AgAuGa2Se4 in P2/m; PBEsol+D3; incompressibility 16 GPa
Ni4MgIn5Sn2 in P-42m; GGA-PBEsol; incompressibility 91 GPa
Ca2AsF in Pmmn; GGA-PBEsol; incompressibility 55 GPa
PtIr2 in P-3m1; PET-OMAD-S (machine-learned potential); incompressibility 318 GPa
MgCuAl in I4mm; HSE12s; incompressibility 71 GPa
CaAsN in P21/m; r²SCAN; incompressibility 67 GPa
NbRuNiAl in I-4m2; HSE06; incompressibility 222 GPa
Pd2Cd5Ag in Cmmm; GGA-PBEsol; incompressibility 110 GPa